| compound | space group | system | method | remark | result |
|---|---|---|---|---|---|
| product complex of the gas-phase silylation Ru(CH2CHCH2)2(cod) + SiH4 → Ru(CH2CHCH2)(SiH3)(cod) + CH3CHCH2 | - | singlet; cod: 1,5-cyclooctadiene | PBE0-D3(BJ)//ωB97X-D3(BJ) | not checked against measurements | enthalpy relative to the separated reactants at 298 K -41.5 kJ/mol |
| dissociation of Si2Cl6* into SiCl2SiCl3* and Cl* on the Si-terminated C54 TiSi2(111) surface precovered with 8.8 Br atoms/nm² | - | slab cell with a surface area of 1.36 nm² | r2SCAN+rVV10//rev-vdW-DF2 | the same calculation in rev-vdW-DF2 missed its lab check on clean surfaces' barriers; the surface itself rearranges; the layer rearranges into a lower form than its reference; the layer has a lower arrangement that the search missed; the barrier may be too high, as the path starts above the reactants' lowest state; counts from the reactant's rearranged layer; the top may be too high, as its layer is in a higher form than the reactant's; the search may have missed a lower arrangement of the layer; may include a further rebuilding of the surface; the layer is metastable; the barrier may be too low, as DFT didn't follow the whole path | activation energy from the adsorbed reactant 3.42 eV |
| amorphous InGaZnO_x (In/Ga/Zn molar ratio 1/4/1) | - | O atom (of a hydroxyl; neighbours Ga at 1.97 Å (which has 5 O), In at 2.15 Å (6 O), Zn at 2.21 Å (5 O); H at 0.997 Å; 1.0 Å from the defect) at interstitial H (charge +1; as a hydroxyl; nearest metals Zn at 2.5 Å, Ga at 2.6 Å, In at 2.6 Å, Ga at 2.8 Å and Ga at 2.8 Å) | r2SCAN with half a core hole | such values missed their lab check; a learned potential made the glass; includes a lasting rearrangement of the glass | O K-edge absorption onset shift relative to the same atom without the defect 1.35 eV; change in oxygen K-edge X-ray absorption centroid energy from that of the same atom without the defect 1.28 eV |
| MgZnO2 (Pmc21) with Si on 12.5% of the Zn sites (2.6×10²¹ cm⁻³) | - | ordered alloy, periodic array of neutral dopants, at the undoped r2SCAN lattice, a competing form, site symmetry m | DFT (r2SCAN) | not checked against measurements | energy relative to the preferred form with site symmetry m 0.44 eV; average bond length around Si 1.662 Å; minimum nearest-neighbor bond length d_min of Si 1.661 Å; maximum nearest-neighbour distance of Si 1.664 Å; Si off-center displacement 0.04 Å |
| pristine GaN (10-10) facet | - | O atom (bonded to N, and to Ga of the surface) of intact adsorbed N2O, coverage 1.01 × 10¹⁴ cm⁻² | HSE06 ΔSCF on r2SCAN+rVV10 geometries | not checked against measurements | chemical shift ΔE_b of the oxygen 1s binding energy relative to oxygen bonded to nitrogen in N2O vapour -5.33 eV |
| AlN(0001) surface with 3/4 of the topmost Al atoms terminated by OH and the remaining 1/4 by H2O | - | Zr atom (bonded to 4 Cl, and to 3 O of the surface) of intact adsorbed ZrCl4, coverage 1.00 × 10¹⁴ cm⁻² | PBEsol ΔSCF on r2SCAN+rVV10 geometries | its lab check passed, but had no case like this; the slab has an unscreened polarization field; the surface is metastable, as it has a lower form; partly dissociated, with a bond stretched by over 18%; the slab's own field lowers the top's lines by roughly 0.55 eV against the substrate's; its calibration, in a metal, may not carry over; a bond of the surface opens; less sure for a transition metal in a compound | Zr 3d5/2 core ionization energy (relative to the vacuum level of the surface with no adsorbate, calibrated using one experimental peak) 186.71 eV |
| 4H-silicon carbide | #186 | substitutional Re on the C site, 4H, Re_C(k), q = +1, 2 unpaired spins, relaxed off-center, no phonon–carrier scattering, n_def = 1×10²⁰ cm⁻³ | PBEsol (partly with r2SCAN force constants) + T-matrix and Boltzmann transport | the same calculation in r2SCAN missed its lab check on dopants that give free carriers; leaves out scattering by the defect's spin or reorientation; from a small supercell, whose images affect the defect strongly | mean rate of pure mass-difference scattering of phonons by defects at 2 THz 5.4 ns⁻¹; mean rate of pure mass-difference scattering of phonons by defects at 3 THz 79 ns⁻¹; mean rate of pure mass-difference scattering of phonons by defects at 4 THz 790 ns⁻¹; mean rate of pure mass-difference scattering of phonons by defects at 6 THz 120 ns⁻¹; mean rate of pure mass-difference scattering of phonons by defects at 8 THz 60 ns⁻¹; mean rate of pure mass-difference scattering of phonons by defects at 12 THz 87 ns⁻¹ |
| Ni2Al3 | P-3m1 | Cu on Al's site, the lowest of the inequivalent sites, rich limits set by the pure elements or spontaneous vacancies, ignoring other compounds | RPBE on r2SCAN geometries | not checked against measurements | Cu impurity formation energy in the Ni-rich limit, referenced to bulk Cu 0.22 eV; Cu impurity formation energy in the Al-rich limit, referenced to bulk Cu 1.22 eV |
| α-quartz SiO2(0001) at a coverage of 9.7 F nm⁻² | - | etch step (*O)SiF3 + ClF3(g) → *OClF2 + SiF4(g) (ClF3 breaking the last Si-O back bond; once the site has reacted with 1 HF), A_cell = 1.44 nm² | rev-vdW-DF2//r2SCAN+rVV10 | not checked against measurements | adsorption energy ΔE_ads of the unreacted species (more negative = more strongly bound) -0.21 eV; ΣE(isolated products) − ΣE(isolated reactants) -0.08 eV; E(separated products) − E(separated reactants) at the best site found -0.26 eV; energy change on forming the adsorbed products from the separated reactants -0.25 eV |
| a 2-atom Ti cluster on W(110), with half a layer of O in threefold hollows (2×1) | - | lowest form found, including any reaction with the surface | DFT (PBEsol) | the same calculation in r2SCAN+rVV10 missed its lab check; it reacts with the surface, and a lower structure may well be missing | energy per atom to break the cluster up completely into isolated adatoms on the surface 0.77 eV; formation energy per atom relative to the bulk metal -0.86 eV; cohesive energy per atom of the adsorbed cluster, including its bonding to the surface, vs. free atoms (positive = bound) 6.68 eV |
| Si3Ge (P-4m2) with Mg on 6.25% of the Ge sites (7.5×10²⁰ cm⁻³) | - | ordered alloy, periodic array of neutral dopants, at the undoped r2SCAN lattice, site symmetry -42m | DFT (r2SCAN) | not checked against measurements | average bond length around Mg 2.548 Å; Mg off-center displacement 0.00 Å; average first-shell distance around the replaced atom in the undoped lattice 2.396 Å |
| the reaction HCOOH* → HCOO* + H* on Mo(321) precovered with 3.0 (CH3)3CN per nm² | - | 1.67 nm² cell | optB88-vdW//rev-vdW-DF2 | the same calculation in rev-vdW-DF2 missed its lab check on clean surfaces' barriers; the layer has a lower arrangement that the search missed; counts from the reactant's rearranged layer; the search may have missed a lower arrangement of the layer; any barrier to entering the layer is left out | transition-state energy relative to the gas-phase reactant -0.88 eV |
| gaseous NbCl5(NMe3) | - | name: pentachloro(trimethylamine)niobium | B2GP-PLYP-D3(BJ)//ωB97X-D3(BJ) | not checked against measurements | vertical ionization energy 10.35 eV; first adiabatic ionization energy (cation fragmented but still loosely held together) 8.34 eV; electron affinity (vertical) 2.36 eV; electron affinity (adiabatic) 2.76 eV; negative-ion vertical detachment energy 2.93 eV |
| monoclinic P21/c Hf0.5Zr0.5O2 with 3.12% cation-site Sr doping and 1.56% of O sites vacant for charge compensation | - | epitaxially strained to the (111) plane of the polar phase at +3% biaxial strain, in its own lowest-energy orientation, single Zr16Hf15SrO63 SQS | DFT (LDA) | not checked against measurements | ΔE vs. polar Pca21 film -42.0 meV per formula unit |
| OH-bearing a-Al2O3 + 0.9 HCl(ads)/nm² in a rearranged geometry | - | 1.11 nm² slab cell | r2SCAN+rVV10 | a rebuilt layer, which a real surface needn't reach; from a provisional projection; one patch of a glass that a learned potential made | mean H-O bond order (ICOBI) for added H bonded to 1 O 0.69 |
| gaseous OsMe2 | - | name: dimethylosmium | binary-encounter-Bethe (BEB) theory on G0W0 levels//ωB97X-D3(BJ) | not checked against measurements | total electron-impact ionization cross section Q_ion(50 eV) 14.5 Å²; total electron-impact ionization cross section Q_ion(70 eV) 14.8 Å²; total electron-impact ionization cross section Q_ion(100 eV) 14.1 Å²; total electron-impact ionization cross section Q_ion(200 eV) 10.9 Å²; total electron-impact ionization cross section Q_ion(500 eV) 6.30 Å²; total electron-impact ionization cross section Q_ion(1000 eV) 3.80 Å² |